{"formula": "NiAl2 intermetallic", "sg": "Cmmm", "xc": "LAK", "remark": "doubtful: it includes the strain energy of another functional's geometry", "ΔEf [eV/atom]": -0.3}
{"formula": "Pt5Au intermetallic", "sg": "P-62m", "xc": "hybrid DFT (HSE06)", "ΔEf [eV/atom]": 0.1}
{"formula": "Co3Al2Si (cobalt aluminum silicide)", "sg": "P4/mmm", "xc": "DFT (LDA)", "remark": "doubtful: it includes the strain energy of another functional's geometry", "ΔEf [eV/atom]": -0.7}
{"formula": "Hf2ZrCN2", "sg": "P3m1", "xc": "DFT (r2SCAN)", "ΔEf [eV/atom]": -1.7}